Simulation summary

| Crystal | Space group | Theory | Remark | Enthalpy of formation [eV/atom] |
|---|---|---|---|---|
| ordered Hf0.25Ti0.75O2 | P3m1 | r²SCAN | doubtful: it includes the strain energy of another functional's geometry | -3.30 |
| Mo2Pt4NiSi5 | Pm | AM05 | doubtful: it includes the strain energy of another functional's geometry | -0.54 |